DFT results

| Crystal | Space group | Case | expt. | Functional | Remark | Surface energy [J/m2] |
|---|---|---|---|---|---|---|
| (1 0 0)-oriented Rh$_{3}$W surface | I4/mmm, #139 | 9.5 Å film | - | SOGGA | doubtful: it includes the strain energy of another functional's geometry | 3.31 |
| (1 0 0)-oriented InTlSe surface | C2/m, #12 | 21.6 Å film | - | PET-OMat-S (machine-learned potential) | - | 0.13 |
| (0 0 1)-oriented InIrO$_{4}$ surface | P2/c, #13 | 5.3 Å film | - | HSE06 | doubtful: it includes the strain energy of another functional's geometry | 1.08 |
| (0001)-oriented CdO surface | P6$_{3}$/m, #176 | 5.6 Å film | CdO (Fm-3m): mean surface energy = 0.5 J/m² (rough surface enthalpy from heat of dissolution of powder, heat of solution calorimetry) | HSE06 | - | 0.67 |
| (0 1 0)-oriented ZnCdMgTe$_{3}$ surface | Imm2, #44 | 11.2 Å film | - | optB86b-vdW | doubtful: it includes the strain energy of another functional's geometry | 0.41 |
| (1 1 0)-oriented Zn$_{2}$Ba surface | Imma, #74 | 6.3 Å film | - | HISS | doubtful: it includes the strain energy of another functional's geometry | 0.61 |
| (1 0 0)-oriented Ga$_{4}$Sr$_{3}$ surface | Immm, #71 | 6.4 Å film | - | HSE06 | doubtful: it includes the strain energy of another functional's geometry | 0.77 |
| (0 1 0)-oriented CsHSe surface | P2$_{1}$/m, #11 | 11.1 Å film | - | r2SCAN+SOC | doubtful: it includes the strain energy of another functional's geometry | 0.17 |
| (10$\bar{1}$0)-oriented GaPd$_{2}$Ba surface | P6$_{3}$/mmc, #194 | 7.6 Å film | - | r2SCAN | - | 1.08 |
| (11$\bar{2}$0)-oriented GaIn$_{2}$NSb$_{2}$ surface | P3m1, #156 | 10.3 Å film | - | PBEsol | - | 0.17 |
| (0 1 0)-oriented VTi$_{3}$ surface | Cmcm, #63 | 8.4 Å film | - | PET-MAD-S 1.6 (machine-learned potential) | - | 1.96 |
| (1 0 0)-oriented Mo$_{2}$WNb surface | Immm, #71 | 6.3 Å film | - | optB88-vdW | doubtful: it includes the strain energy of another functional's geometry | 3.50 |
| (10$\bar{1}$0)-oriented Bi$_{2}$AsTe surface | R$\bar{3}$m, #166 | 7.8 Å film | - | r2SCAN | - | 0.30 |
| (11$\bar{2}$0)-oriented AgLaSeTe surface | R$\bar{3}$m, #166 | 11.8 Å film | - | r2SCAN | - | 0.45 |
| (0 1 0)-oriented TiSi surface | Cmcm, #63 | 4.7 Å film | - | vdW-DF2 | - | 1.32 |
| TaW5Mo6 | Immm | (001) surface, 20.1 Å film | - | vdW-DF3-opt2 | doubtful: it includes the strain energy of another functional's geometry | 3.39 |
| CuCdGaS3 | Cm | (010) surface, 3.8 Å film | - | HSE06 | - | 0.29 |
| (1 0 0)-oriented Co$_{8}$Rh surface | I4/mmm, #139 | 7.5 Å film | - | SevenNet-0 (machine-learned potential) | - | 2.57 |
| (1 0 0)-oriented Co$_{2}$TaB$_{4}$ surface | Immm, #71 | 7.6 Å film | - | PBEsol | - | 3.53 |
| KZnSb | P-6m2 | (11-20) surface, 11.2 Å film | - | r2SCAN+SOC | - | 0.47 |
| (1 1 0)-oriented Ni$_{2}$TaHf$_{3}$ surface | Fmm2, #42 | 8.8 Å film | - | HSE06 | doubtful: it includes the strain energy of another functional's geometry | 2.23 |
| NiGeP3 | Cc | (010) surface, 10.6 Å film | - | PBEsol | - | 0.89 |
| Ni4ZnAl3 | P4/mmm | (110) surface, 10.1 Å film | - | HSE06 | doubtful: it includes the strain energy of another functional's geometry | 1.72 |
| Au8Zn2Sn | C2/m | (001) surface, 12.8 Å film | - | HSE06 | doubtful: it includes the strain energy of another functional's geometry | 0.95 |
| HfZr2TiO8 | Imm2 | (100) surface, 10.1 Å film | - | r2SCAN | doubtful: a label or description may not fit the structure that was computed | 1.15 |
| (1 0 0)-oriented MnRbSe$_{2}$ surface | I$\bar{4}$m2, #119 | 5.9 Å film | - | PBEsol | - | 0.46 |
| Nb2IrPdSi2 | Pmc21 | (010) surface, 14.6 Å film | - | r2SCAN+D3(BJ)-ATM | - | 3.10 |
| (10$\bar{1}$0)-oriented NaKRbSb surface | P$\bar{3}$m1, #164 | 14.6 Å film | - | r2SCAN | - | 0.51 |
| (1 1 0)-oriented Cd$_{2}$MgTe$_{3}$ surface | Cmc2$_{1}$, #36 | 13.5 Å film | - | GAM | doubtful: it includes the strain energy of another functional's geometry | 0.21 |
| (0 1 0)-oriented AlInS$_{2}$ surface | Ima2, #46 | 4.5 Å film | - | HSE06 | - | 0.46 |
| (1 0 1)-oriented Ga$_{3}$NbZr$_{4}$ surface | I4/mcm, #140 | 9.4 Å film | - | PBEsol | - | 1.99 |
| (0 1 0)-oriented InAuSr surface | Pnma, #62 | 9.5 Å film | - | LDA | doubtful: it includes the strain energy of another functional's geometry | 1.03 |